Simulation summary

| formula | space group | system | functional | result |
|---|---|---|---|---|
| PtGe2 (platinum digermanide) | Pnnm | (001) plane strained biaxially by +2%, remaining dimensions unchanged | HISS | density of states within about 0.2 eV of the Fermi level 0.269 states/eV per atom; energy relative to the unstrained cell 16.57 meV/atom; mean in-plane stress, positive in tension 7.282 GPa |
| LaRuGe | P4/nmm | - | DFT-HSE06 | density of states within about 0.2 eV of the Fermi level 0.690 states/eV per atom |